HSE06 hybrid DFT predicts that CaO (space group P6_3/mmc) has a calculated electronic band gap of 4.8 eV. Experiment gives CaO (Fm-3m) a band gap of 6.9 eV (direct, from optical data).

M06-SX gives Mg2CdO3 (space group P4/nmm) a calculated electronic band gap of 2.6 eV.

DD-RSH-CAM predicts that CdPbF6 (space group R-3) has a calculated electronic band gap of 7.5 eV.

DFT-LDA predicts that Bi2S3 (space group R-3m) has a calculated electronic band gap of 0.7 eV. In experiments on Bi2S3 (Pnma), the band gap is 1.3 eV (direct).

optB86b-vdW predicts that Ti4GaSn (space group P-6m2) has a calculated electronic band gap of 0.0 eV.

HSE06 hybrid DFT gives BaZnInGa2 (space group Imm2) a calculated electronic band gap of 0.0 eV.

evGW@r²SCAN predicts that alpha-NaAlO2 has a calculated electronic band gap of 8.9 eV.

evGW0@r²SCAN gives RbSnS2F (space group P2_1/m) a calculated electronic band gap of 3.9 eV.